Simulation summary

According to transition-state theory on optB88-vdW//r²SCAN+rVV10, bis(acetylacetonato)dioxomolybdenum adsorbed on a full inhibitor layer of acetic acid (bound by AcOH → C2H3O* + O* + ½ H2; 3.9 per nm²) on bare Mo(110) slab (10 Pa gas pressure, 1.54 nm² cell) (remark: not checked against measurements; with estimated vibrations) has a log10 of the equilibrium fractional coverage by the intact molecule at 250 °C, ignoring reactions of 0.0.
According to transition-state theory on rev-vdW-DF2//r²SCAN+rVV10, tricarbonyl(cycloheptatriene)molybdenum adsorbed on a full inhibitor layer of acetic acid (bound by AcOH + NH2* → C2H3O2* + NH3; 4.3 per nm²) on amorphous Si$_{3}$N$_{4}$ surface with 4.3 NH$_{2}$ nm⁻² and 4.3 NH nm⁻² (10 Pa gas pressure, 1.16 nm² cell) (remark: not checked against measurements; one patch of a glass that a learned potential made; the slab has a lower form; with estimated vibrations) has a log10 of the equilibrium fractional coverage by the intact molecule at 250 °C, ignoring reactions of -7.6.
According to transition-state theory on rev-vdW-DF2//r²SCAN+rVV10, MoO2Cl2 adsorbed on a full inhibitor layer of butanethiol (bound by BuSH + OH* → C4H9S* + H2O; 4.1 per nm²) on amorphous WO3 with 4.1 OH per nm² (a model of tungsten's native oxide) (1.46 nm² cell, gas at 10 Pa) (remark: not checked against measurements; one patch of a glass that a learned potential made; with estimated vibrations) has a log10 of the equilibrium fractional coverage by the intact molecule at 400 °C, ignoring reactions of -9.4.
According to transition-state theory on r²SCAN+rVV10, Mo(C6H6)2 adsorbed on a full inhibitor layer of acetylacetone (enol) (bound by Hacac → C5H7O2* + ½ H2; 3.4 per nm²), less one molecule per cell, on clean TiN(100) (10 Pa gas pressure, 1.78 nm² cell) (remark: not checked against measurements; a structure isn't fully relaxed; its electronic state is in doubt; with estimated vibrations) has a log10 of the equilibrium fractional coverage by the intact molecule at 250 °C, ignoring reactions of -8.3.